Simulation summary

With GGA-PBEsol, we obtain for BaTiO3 in the perovskite structure with 2 Y and 2 Al substituting for Ba and Ti, respectively, per 8 f.u. (single quasi-random supercell, zero stress) (remark: not checked against measurements) an energy relative to 0.75 perovskite BaTiO3 + 0.25 perovskite YAlO3 of 304.6 meV per formula unit.